Simulation summary

## Sb single atom on defective free-standing 1H-WSe2 monolayer with a four-atom vacancy (1 W + 3 neighbouring Se) cut from the upper side, at its adsorption site for approach from above, sheet supercell of 77 atoms
HSE06+rVV10 on r2SCAN+rVV10 geometries results
energy of the highest occupied state referenced to the atom-side vacuum level: -5.23 eV
energy of the lowest unoccupied state referenced to the atom-side vacuum level: -4.48 eV

## Co5B16 in Pmma, no. 51
RPBE//rev-vdW-DF2 results
remark: not checked against measurements
ΔfH at T = 298 K within the harmonic approximation: -0.151 eV per atom